[r2SCAN-L] Ca1 Pd6 Y1 (P4/mmm): DOS within ~0.4 eV of E_F = 0.700 states/eV per atom
[GFN1-xTB (tight binding)] beta-trisilicon tetranitride, Pb-on-Si substitution (Pb_Si), 8.33% Pb: theoretical maximum bandgap in the neighbourhood of the Fermi energy = 2.650 eV, theoretical highest occupied to lowest unoccupied eigenvalue gap = 2.650 eV; vs measured: undoped Si3N4 (amorphous): band gap = 5.0 eV (298 K)
[hybrid DFT (HSE06)] As1 Cu1 Ge1 Te1 (R3m), C-on-As substitution (C_As), 1 in 7: DOS within ~0.4 eV of E_F = 0.202 states/eV per atom
[BEEF-vdW] Ga2 Ti1 Zr2 (P4/mbm), (100) surface plane, 7.0 Å film: net magnetization = 0.44 Bohr magnetons per atom
[PBEsol+D3(BJ)] AuSnBi2 (Pmmn), (100) surface, 7.8 Å film (remark: doubtful): DOS within ~0.2 eV of E_F = 0.588 states/eV per atom
[DFT (PBEsol)] Ag1 Co1 Y2 (P4/mmm), (110) surface plane, 9.5 Å film: largest atomic spin magnetic moment = 0.000 μB
[BEEF-vdW] FrSeO2F (P21/m), (010) surface, 9.9 Å film: CBM depth below vacuum = 2.98 eV
[DFT (r2SCAN)] Nb1 Pt1 Si1 (Pnma), Co-on-Pt substitution (Co_Pt), 12.5% Co: DOS within ~0.4 eV of E_F = 0.525 states/eV per atom
[r2SCAN+SOC] Ag1 Hf1 Pt6 (P4/mmm), neutral Ag on the Pt site (Ag_Pt) (next to 2 Ag, 2 Hf and 8 Pt), 32-atom cell: DOS within ~0.4 eV of E_F = 0.719 states/eV per atom
[DFT (r2SCAN)] Cd2 P4 Sr3 (C2/m), (010) surface plane, 6.4 Å film (remark: doubtful: the cells may differ in a second way, such as a distortion that only some of them made, so their differences needn't come from the stated change): ionisation energy = 3.29 eV
[DFT (PBEsol)] Cr2CoGaO6 (R3), Ni substituting for Co, 25% Ni: theoretical maximum bandgap in the neighbourhood of the Fermi energy = 0.460 eV, theoretical highest occupied to lowest unoccupied eigenvalue gap = 0.000 eV
[DFT (r2SCAN)] FePd3 (I4/mmm), neutral Fe-on-Pd antisite (site 3 of 3), 32-atom cell, Pd-rich: defect formation energy = 0.71 eV